First-principles data

[the learned potential PET-MAD (at r2SCAN's structures)] Y4Rh4Si7 (Cmcm): formation energy predicted by a machine-learning potential = -1.036 eV atom⁻¹, ΔE vs. the mixture or the other trial (MLIP) = 41 meV per atom, MLIP pressure at the DFT cell = -0.2 GPa
[the learned potential PET-OMat (at r2SCAN's structures)] TmRu3B2 (P6/mmm): formation energy predicted by a machine-learning potential = -0.462 eV atom⁻¹, ΔE vs. the mixture or the other trial (MLIP) = 10 meV per atom, MLIP pressure at the DFT cell = 3.2 GPa
[the learned potential PET-MAD (at r2SCAN's structures)] Ca3Cu3Ge4 (Cmcm): formation energy predicted by a machine-learning potential = -0.515 eV atom⁻¹, ΔE vs. the mixture or the other trial (MLIP) = -3 meV per atom, MLIP pressure at the DFT cell = 0.2 GPa
[the learned potential PET-OMATPES (at r2SCAN's structures)] ScW(BO3)2 (R-3): formation energy predicted by a machine-learning potential = -2.617 eV atom⁻¹, ML-potential energy above hull E_hull (own composition excluded from the hull) = 174 meV per atom, MLIP pressure at the DFT cell = 1.2 GPa
[the learned potential PET-OMATPES (at r2SCAN's structures)] Gd2Zr2O7 (Fd-3m): formation energy predicted by a machine-learning potential = -3.828 eV atom⁻¹, ΔE vs. the mixture or the other trial (MLIP) = 18 meV per atom, MLIP pressure at the DFT cell = -0.1 GPa
[the learned potential PET-MAD (at r2SCAN's structures)] CsMgCd (I-42m): formation energy predicted by a machine-learning potential = 0.082 eV atom⁻¹, ΔE vs. the mixture or the other trial (MLIP) = 155 meV per atom, MLIP pressure at the DFT cell = -0.2 GPa
[the learned potential PET-OMATPES (at r2SCAN+rVV10's structures)] CaPt2O4 (P42/mmc): formation energy predicted by a machine-learning potential = -1.367 eV atom⁻¹, ΔE vs. the mixture or the other trial (MLIP) = 117 meV per atom, MLIP pressure at the DFT cell = 3 GPa
[the learned potential PET-MAD (at r2SCAN's structures)] CsPd3Pb5 (P6/mmm): formation energy predicted by a machine-learning potential = -0.300 eV atom⁻¹, ΔE vs. the mixture or the other trial (MLIP) = 3 meV per atom, MLIP pressure at the DFT cell = -0.1 GPa
[the learned potential PET-MAD (at r2SCAN's structures)] Hf3Pt4 (R-3): formation energy predicted by a machine-learning potential = -1.160 eV atom⁻¹, ΔE vs. the mixture or the other trial (MLIP) = 39 meV per atom, MLIP pressure at the DFT cell = -0.2 GPa